Calculated properties

| crystal | space group | system | theory | result |
|---|---|---|---|---|
| MgCoCrS4 | Imma | (110) surface | r2SCAN | E_vac − E_VBM 5.50 eV |
| Ni2MnCl6 | P-3m1 | temperature: 300 | Boltzmann equation in r²SCAN+U+rVV10 | mean fractional linewidth ⟨Γ/ω⟩ at room temperature from the r2SCAN+U phonon Boltzmann equation 2.00 %; relative contribution of phonon coherences to the lattice thermal conductivity at room temperature (BTE, r2SCAN+U) 3.00 % |
| PrOs4B4 | P42/n | (130) surface | r2SCAN | surface energy per unit area 2.34 J/m2 |
| Ca3HfSn2N6 | P-3m1 | - | r²SCAN+rVV10 | volume 12.9 A^3/atom |
| B6 Ca1 Co1 Fe1 | #44 | (130) surface | r2SCAN | surface energy per unit area 2.11 J/m2 |
| In7SnO12 | R-3 | - | r2SCAN | shear modulus of elasticity 55 GPa; modulus of elasticity 148 GPa |
| Al4 Cu9 Sr1 | #140 | - | r2SCAN | shear modulus of elasticity 41 GPa; modulus of elasticity 109 GPa |
| Zr7TiN8 | Fm-3m | - | r2SCAN | magnetic moment 0.00 μB/atom |
| HfTa6Mo5 | P4/mmm | - | r2SCAN | r2SCAN resistivity of a square wire of width 8 nm at room temperature 23.1 μΩ-cm |
| half-Heusler LuPdSb | - | - | r2SCAN | shear modulus of elasticity 50 GPa; modulus of elasticity 128 GPa |
| NbNOF6 | R3 | - | the Bethe-Salpeter equation for an X-ray absorption spectrum (on r²SCAN's bands) | BSE-calculated cross-section σ at the first peak of the oxygen K-edge NEXAFS spectrum 10.48 Mb |
| Be2 Co1 Te3 | #44 | - | r²SCAN+rVV10 | largest local moment 2.24 Bohr magnetons; saturation magnetisation μ_0M_s 0.00 T; E(lowest non-FM order) − E(FM) -100 meV per magnetic atom |